1. ordered ZnSe0.5S0.5 (P3m1, No. 156), uniaxial [11-20] strain of +2%, laterally clamped: PET-OMat-S (machine-learned potential) strain energy per atom 2.776 meV/atom, stress along the uniaxial loading direction (positive for tension) 1.977 GPa
2. PdTi3Si4 (Pm, No. 6), under biaxial strain of -2% in the (001) plane: PET-MAD-S 1.6 (machine-learned potential) strain energy per atom 8.379 meV/atom, mean in-plane stress σ∥ (positive = tensile) -4.593 GPa
3. ordered Mg0.75Cd0.125Zn0.125O (C2/m, No. 12), +1.5% [100] uniaxial strain: MACE-MPA-0 (machine-learned potential) strain energy per atom 1.785 meV/atom, stress along the uniaxial loading direction (positive for tension) 3.736 GPa
4. SnHfSeS3, sheet, +2% uniaxial strain along the shortest lattice vector: CHGNet 0.3.0 (machine-learned potential) strain energy per atom 1.282 meV/atom, uniaxial stress (tension positive) 0.500 N/m
5. ordered Mg0.5Zn0.5Ga2O4 (F-43m, No. 216), under biaxial strain of +1.2% in the (110) plane: SevenNet-l3i5 (machine-learned potential) strain energy per atom 2.897 meV/atom, mean in-plane stress σ∥ (positive = tensile) 3.557 GPa
6. zinc-blende InAs (F-43m), -1% biaxial strain in the (001) plane: GGA-PBE (remark: doubtful: it includes the strain energy of another functional's geometry) strain energy per atom 5.332 meV/atom
7. MoV3O6 (R3, No. 146), under biaxial strain of +2.4% in the (0001) plane: PET-OMat-S (machine-learned potential) strain energy per atom 11.04 meV/atom, mean in-plane stress σ∥ (positive = tensile) 6.642 GPa
8. Pb2ZrTiO6 (Pmm2), +1% biaxial strain in the (010) plane: LDA strain energy per atom 1.770 meV/atom, mean in-plane stress σ∥ (positive = tensile) 2.066 GPa
9. La8Te (P-62m, No. 189), under biaxial strain of +4.5% in the (11-20) plane: PET-OMat-S (machine-learned potential) strain energy per atom 18.74 meV/atom, mean in-plane stress σ∥ (positive = tensile) 1.726 GPa
10. chalcopyrite copper indium selenide, under biaxial strain of +3% in the (001) plane: SevenNet-l3i5 (machine-learned potential) strain energy per atom 7.541 meV/atom, mean in-plane stress σ∥ (positive = tensile) 1.550 GPa
11. cubic rubidium trifluorozincate, under biaxial strain of +1.5% in the (111) plane: r2SCAN+D3(BJ) strain energy per atom 2.932 meV/atom, mean in-plane stress σ∥ (positive = tensile) 2.229 GPa
12. ordered AlP0.25As0.5Sb0.25 (Pmm2, No. 25), +2.4% [100] uniaxial strain: GGA-PBEsol strain energy per atom 4.055 meV/atom, stress along the uniaxial loading direction (positive for tension) 2.286 GPa
13. ordered Al0.75In0.25As (P-43m, No. 215), -0.5% [110] uniaxial strain: PBE+D3 strain energy per atom 0.192 meV/atom, stress along the uniaxial loading direction (positive for tension) -0.481 GPa
14. ZnTe (zinc telluride) (P6_3mc, No. 186), under biaxial strain of +1% in the (0001) plane: Stillinger-Weber (force field) strain energy per atom 1.532 meV/atom, mean in-plane stress σ∥ (positive = tensile) 0.874 GPa
15. ordered In0.75Ga0.25P (R3m, No. 160), +1.5% [0001] uniaxial strain: MACE-MPA-0 (machine-learned potential) strain energy per atom 1.831 meV/atom, stress along the uniaxial loading direction (positive for tension) 1.548 GPa
16. ordered Ge1.5Si1.5N4 (C2, No. 5), uniaxial [001] strain of -3%, laterally clamped: GGA-PBEsol strain energy per atom 9.971 meV/atom, stress along the uniaxial loading direction (positive for tension) -10.03 GPa
17. Ti4C3N (R-3m, No. 166), under biaxial strain of -0.75% in the (0001) plane: MACE-MPA-0 (machine-learned potential) strain energy per atom 2.153 meV/atom, mean in-plane stress σ∥ (positive = tensile) -4.596 GPa
18. GeSi3O8 (Pmmm), +1.5% shear strain between [001] and [100]: GGA-PBEsol strain energy per atom 1.129 meV/atom, shear stress component 2.926 GPa
19. VTiZrN3 (P3m1, No. 156), -1.6% [1-100] uniaxial strain: PET-OMAD-S (machine-learned potential) strain energy per atom 2.185 meV/atom, stress along the uniaxial loading direction (positive for tension) -4.491 GPa
20. ordered Ga0.4Al0.6P0.6As0.4 (Cm, No. 8), under biaxial strain of -4.5% in the (100) plane: GGA-PBE strain energy per atom 46.06 meV/atom, mean in-plane stress σ∥ (positive = tensile) -7.724 GPa
21. SnHfGe4Si2O16 (Cm, No. 8), under biaxial strain of -1% in the (100) plane: GGA-PBEsol strain energy per atom 3.386 meV/atom, mean in-plane stress σ∥ (positive = tensile) -5.121 GPa
22. Ga2NiSe4 (I-42m, No. 121), under biaxial strain of +0.5% in the (001) plane: SevenNet-0 (machine-learned potential) strain energy per atom 0.192 meV/atom, mean in-plane stress σ∥ (positive = tensile) 0.260 GPa
23. MoSeTe (P-6m2, No. 187), shear strain of +1.8% between the [11-20] and [1-100] directions: rev-vdW-DF2 strain energy per atom 1.336 meV/atom, shear stress component 1.019 GPa
24. ScGe2SbTe5 (P3m1, No. 156), under biaxial strain of -2% in the (0001) plane: LDA strain energy per atom 6.529 meV/atom, mean in-plane stress σ∥ (positive = tensile) -1.934 GPa